First-principles data

[HSE] orthorhombic ZrCs2O3 (space group Cmcm): cell volume per atom = 21.9 Å3/atom
[r²SCAN] triclinic MgSb2O5 (space group P-1): E_form = -1.72 eV per atom
[RPBE] tetragonal Al3Co3La (space group P4/nmm), compare: mixture: GGA-RPBE atomic volume = 16.00 Å3/atom, RPBE formation energy = -0.460 eV per atom, highest RPBE on-site magnetic moment = 0.00 μB
[r²SCAN] orthorhombic Ti6ZnN4 (space group Cmcm): cell volume per atom = 11.2 Å3/atom
[r²SCAN] tetragonal CuNb4Ge3 (space group I4/mcm): cell volume per atom = 15.9 Å3/atom
[HSE] Ca5Al6V4O24 (space group I4122): theoretical band-gap energy = 3.43 eV
[r²SCAN] Pt3Ga3Ge4 (space group Im-3m), (211) surface: E_surf = 0.67 J/m^2
[r²SCAN] hexagonal Nb2Hf2C3As (space group P6_3/mmc), rich: C: surface formation energy of the most favourable termination of the easiest face at the C-rich extreme = 1.00 J/m^2, WF of the most easily formed facet in its most stable termination at the carbon-rich chemical potential limit = 5.51 eV
[r2SCAN+U] MnTi3O8 (space group P2/m): theoretical band-gap energy = 1.33 eV
[r2SCAN+rVV10] monoclinic RuBa3O6 (space group P2_1/c): E_form = -2.32 eV per atom
[r2SCAN+rVV10] trigonal Sc4K2S5 (space group P-3m1): ρ = 2.83 g/cm^3, energy relative to competing phases = 34 meV per atom, cohesive energy (E_coh) = 4.99 eV per atom, Fermi-level density of states = 0.40 per eV per atom
[r2SCAN+U] orthorhombic SrV2O9P2 (space group Pnma): E_form = -2.79 eV per atom